Simulation summary

Ca2 Mn1 O8 Ti2 in C2/m, (001)-plane biaxial strain: +2%, cell clamped out of plane; PET-OMat-S (machine-learned potential) (remark: without LO-TO splitting); highest Γ-point phonon frequency: 638 cm⁻¹